{"compound": "Si0.5Ge0.5(100)-(2×1), with one Cl on each dimer atom", "system": "reaction Cl* + Si2H6 → H* + SiH2(SiH3)Cl, 1.22 nm² cell", "method": "HSE06-D3(BJ)//r2SCAN+rVV10", "remark": "not checked against measurements; one random arrangement of the alloy", "E(adsorbed products) − E(separated reactants) [eV]": -0.27, "ΔE_r for non-interacting reactants going to non-interacting products [eV]": 0.03, "energy of desorption of the volatile product [eV]": 0.30}
{"compound": "dissociation of adsorbed SiCl₃CH₂CHCH₂ into adsorbed SiCl₂CH₂CHCH₂ and Cl on the Ni/Si-terminated NiSi(111) surface", "method": "rev-vdW-DF2", "remark": "not checked against measurements", "Δ_rE for separately adsorbed species [eV]": -1.20}
{"compound": "dissociation of adsorbed Ti(NH₂)Br into adsorbed Ti(NH)Br and H on the N/Ti-terminated TiN(100) surface", "method": "RPBE//rev-vdW-DF2", "remark": "this method puts whole depositions too far uphill", "Δ_rE for separately adsorbed species [eV]": 0.59}
{"compound": "the reaction Ru(CH2CHCHCH2)(PhEt)* + O* → Ru(cyclo[C(CHCH3)CHCHCHCHCH])(CH2CHCHCH2)* + OH* on Ru(0001)", "system": "PhEt: ethylbenzene", "method": "r2SCAN+rVV10//rev-vdW-DF2", "remark": "this method puts whole depositions too far uphill", "Δ_rE for separately adsorbed species [eV]": -0.61}
{"compound": "cleavage of chain-like *C6 into *CCCC and *C2 on the Si-terminated (110) facet of Mo₃Si", "system": "chain-C6: a chain of bare carbon atoms", "method": "rev-vdW-DF2", "remark": "not checked against measurements", "Δ_rE for separately adsorbed species [eV]": 0.09}
{"compound": "pristine Cu(111)", "system": "reaction AlH3(NMe3) → AlH2(NMe3)* + H* (AlH3(NMe3) = trihydrido(trimethylamine)aluminium), supercell area of 0.88 nm²", "method": "r2SCAN+rVV10", "remark": "not checked against measurements", "ΔE, separated reactants → adsorbed products, annealed surface [eV]": -2.16}
{"compound": "elementary reaction Rh(acac)3(ads) → Rh(acac)2(ads) + acac(ads) on the Rh(211) surface", "system": "acac: acetylacetonate", "method": "optB88-vdW//rev-vdW-DF2", "remark": "this method puts whole depositions too far uphill", "Δ_rE for separately adsorbed species [eV]": -2.05}
{"compound": "Si(100)-(2×1), with one H on each dimer atom", "system": "reaction RuCpEt(CO)2 → Ru(C5H5)Et(CO)* + CO (RuCpEt(CO)2 = dicarbonyl(cyclopentadienyl)(ethyl)ruthenium), 1.18 nm² cell", "method": "optB88-vdW//r2SCAN+rVV10", "remark": "not checked against measurements", "E(adsorbed products) − E(separated reactants) [eV]": 0.10, "ΔE_r for non-interacting reactants going to non-interacting products [eV]": 0.31, "energy of desorption of the volatile product [eV]": 0.21}
{"compound": "organosilicate glass (SiCOH) with one methyl group to each Si (modelled as Si22C22O33H66)", "system": "reaction Si-O + HCl → Si-Cl + H-O of one molecule with one Si-O bond, mean over 3 typical bonds", "method": "rev-vdW-DF2 on r2SCAN+rVV10 geometries", "remark": "the same calculation in r2SCAN+rVV10 missed its lab check on reaction energies; the glass is a bond-switching model", "product-state energy with the free molecule plus empty glass as the zero of energy (negative = more stable) [eV]": 0.28}
{"compound": "reaction MoCp2* + O* → Mo(Cp)* + cyclo[CH(O)CHCHCHCH]* on Mo(321)", "method": "r2SCAN+rVV10//rev-vdW-DF2", "remark": "this method puts whole depositions too far uphill", "Δ_rE for separately adsorbed species [eV]": 1.56}
{"compound": "dissociation of adsorbed cyclo[CCHCH(O)CHCHCH] into cyclo[CCCH(O)CHCHCH]* and H* on Ir(211)", "method": "rev-vdW-DF2", "remark": "not checked against measurements", "Δ_rE for separately adsorbed species [eV]": -0.39}
{"compound": "Si₃N₄ glass", "system": "reaction Si-N + H2S → Si-SH + H-N of one molecule with one Si-N bond, breaking one 1.78 Å bond, chosen for its low saddle-point energy, between an attacked Si with 4 N ligands and a leaving N linking 3 Si at 108° and 112° to the bond", "method": "r2SCAN on r2SCAN+rVV10 geometries", "remark": "the same calculation in r2SCAN+rVV10 missed its lab check on reaction energies; a learned potential made the glass; other bonds change too; the molecule splits at another bond first; the attacked bond doesn't fully break", "product-state energy with the free molecule plus empty glass as the zero of energy (negative = more stable) [eV]": 2.79}
{"compound": "Si₄O₅N₂ glass", "system": "reaction Si-O + NH3 → Si-NH2 + H-O of one molecule with one Si-O bond, for one 1.65 Å Si–O bond selected for low transition-state energy, attacked Si coordinated by 2 O and 2 N, leaving O by 2 Si, Si–O–Si angle 91°", "method": "r2SCAN+rVV10", "remark": "this method missed its lab check on reaction energies; a learned potential made the glass", "product-state energy with the free molecule plus empty glass as the zero of energy (negative = more stable) [eV]": -0.46}
{"compound": "scission of ScBr* into Sc* and Br* on an Al₃Sc(111) surface exposing both Al and Sc", "method": "rev-vdW-DF2", "remark": "this method puts whole depositions too far uphill", "Δ_rE for separately adsorbed species [eV]": 0.92}
{"compound": "a-SiO₂ (4.1 OH/nm²)", "system": "reaction O-H* + HfI4 → O-HfI3* + HI at a full inhibitor layer of butylphosphonic acid (bound by BuPO3H2 + OH* → PC4H10O3* + H2O; 3.4 per nm²), supercell area of 1.45 nm²", "method": "optB88-vdW//r2SCAN+rVV10", "remark": "not checked against measurements; one patch of a glass that a learned potential made; the separated products may be too high; the slab has a lower form", "ΔE_r for non-interacting reactants going to non-interacting products [eV]": 0.25}
{"compound": "reaction Al(CH3CH(CH2)CH3)(EtCp)* → Al(EtCp)* + CH3CH(CH2)CH3* on Al/Ni-terminated NiAl(110)", "method": "r2SCAN+rVV10//rev-vdW-DF2", "remark": "this method puts whole depositions too far uphill", "Δ_rE for separately adsorbed species [eV]": -0.28}
{"compound": "reaction Ta((CH3)3CN)(N(CH3)2)3(NH3)* → Ta((CH3)3CN)(N(CH3)2)3* + NH3* on N-terminated ε-TaN(10-11)", "method": "optB88-vdW//rev-vdW-DF2", "remark": "this method puts whole depositions too far uphill", "Δ_rE for separately adsorbed species [eV]": -1.61}
{"compound": "the reaction CH3CC* → CH2CC* + H* on Si-terminated NiSi2(111)", "method": "optB88-vdW//rev-vdW-DF2", "remark": "not checked against measurements", "Δ_rE for separately adsorbed species [eV]": 0.20}
{"compound": "dissociation of adsorbed SiCl₃F into SiCl₂F* and Cl* on Si-terminated NbSi₂(101̄2)", "method": "RPBE//rev-vdW-DF2", "remark": "not checked against measurements", "Δ_rE for separately adsorbed species [eV]": -0.54}
{"compound": "the reaction RuO3* → RuO2* + O* on Al-terminated RuAl(100)", "method": "optB88-vdW//rev-vdW-DF2", "remark": "this method puts whole depositions too far uphill", "Δ_rE for separately adsorbed species [eV]": -0.94}
{"compound": "dissociation of adsorbed CH₃NCH₂ into CH₃NCH* and H* on Si-terminated TaSi₂(101̄2)", "method": "optB88-vdW//rev-vdW-DF2", "remark": "not checked against measurements", "Δ_rE for separately adsorbed species [eV]": 0.11}
{"compound": "the reaction CHNH2* → CNH2* + H* on Co(0001)", "method": "rev-vdW-DF2", "remark": "not checked against measurements", "Δ_rE for separately adsorbed species [eV]": -0.61}
{"compound": "reaction N2* → 2 N* on Mo/N-terminated β-Mo2N(001)", "method": "optB88-vdW//rev-vdW-DF2", "remark": "not checked against measurements", "Δ_rE for separately adsorbed species [eV]": -1.17}
{"compound": "bare W(110)", "system": "reaction [C4H7O]* + HfI4 → I* + [C4H7O]HfI3* at a full inhibitor layer of butanal (bound by butanal → C4H7O* + ½ H2; 4.0 per nm²), 1.48 nm² cell", "method": "rev-vdW-DF2//r2SCAN+rVV10", "remark": "not checked against measurements; a product has no bond to the surface, and might desorb", "E(adsorbed products) − E(separated reactants) [eV]": -0.65}
{"compound": "reaction Ti(CH3CH(CH3)O)2* → Ti(CH3CH(CH3)O)* + CH3CH(CH3)O* on Si-terminated C54-TiSi2(111)", "method": "RPBE//rev-vdW-DF2", "remark": "this method puts whole depositions too far uphill", "Δ_rE for separately adsorbed species [eV]": -0.05}